First-principles data

Within r2SCAN, cubic Au₂CuAl (#225) is found to have a solar absorption efficiency of a flat surface of 22 %, a −ε1/ε2 at 633 nm of 1.64, a R(633 nm) of 74 %, a visible light transmittance of a film 10 nm thick of 39 %, a reflectance difference between polarizations at 633 nm of 0 points and an intermediate-to-maximum principal plasma frequency ratio of 1.

orthorhombic CaCuGa (#62) was studied in r2SCAN+rVV10, where its solar absorption efficiency of a flat surface equals 36 %, its −ε1/ε2 at 633 nm equals 0.25, its R(633 nm) equals 57 %, its visible light transmittance of a film 10 nm thick equals 26 %, its reflectance difference between polarizations at 633 nm equals 12 points and its average interband ε2 from 800 to 2500 nm equals 36.0.